Computed values

crystal & symmetry & functional & magnetic moment [μ_B/atom] \\
\hline
Ni4MgAc & F-43m, no. 216 & DFT-r2SCAN & 0.13 \\
ThNCl & P4/nmm & r²SCAN+D4 & 0.00 \\
BaSi$_{2}$O$_{5}$ & Pmn2$_{1}$, no. 31 & DFT-r2SCAN & 0.00 \\
ThCo$_{2}$Si$_{2}$ & I4/mmm, no. 139 & DFT-r2SCAN & 0.29 \\
RbKGeF6 & F-43m & DFT-r2SCAN & 0.00 \\
Mo$_{5}$Si$_{2}$N$_{8}$ & P-6m2, no. 187 & DFT-r2SCAN & 0.00 \\
β-VO(PO$_{4}$) & - & r²SCAN+rVV10 & 0.00 \\
CsCdPO4 & P31c & r²SCAN+rVV10 & 0.00 \\